| crystal | symmetry | system | theory | result |
|---|---|---|---|---|
| gallium antimonide | Cmcm, #63 | - | PET-MAD-S 1.6 (machine-learned potential) | V/N 23.3 Å^3/atom |
| InAg3 | P-6m2, #187 | - | PBEsol | Debye temperature from elastic wave velocities 213.1 K |
| beta-germanium nitride | P63/m, #176 | (0001) plane strained biaxially by +0.5% | SevenNet-0 (machine-learned potential) | E_strain 0.669 meV/atom; average in-plane normal stress (+ tensile, − compressive) 1.662 GPa |
| hafnium silicate | I41md, #109 | at 15 GPa | PBE | electron band mass 1.42 mₑ |
| AlGa2P3 | P63mc, #186 | - | PBE | V/N 20.9 Å^3/atom |
| PdCoGe2 | Pmn21, #31 | +3% axial strain in the [100] direction | LDA | V/N 14.1 Å^3/atom |
| ordered Sc0.5In0.5N | R-3m, #166 | - | PBE | arithmetic mean of the Voigt and Reuss shear moduli 100.0 GPa; Young's modulus (Voigt–Reuss–Hill average) 251.7 GPa; elastic constant C11 351.2 GPa; elastic constant C12 98.52 GPa; elastic constant C13 83.18 GPa |
| ordered GeS0.5Se0.5 | - | atomically thin sheet | PBE | theoretical direct band gap 1.131 eV |